First-principles data

Within DFT-PBEsol, RuRhCdSn [F-43m] (on the lattice of RuRhZnSn) is found to have a lowest optical phonon at the zone centre (negative if imaginary) of 196.5 cm⁻¹. Within r2SCAN+SOC, Hf₂SnSb₃ [P-4m2] is found to have a density of states within about 0.2 eV of the Fermi level of 0.323 states/eV per atom.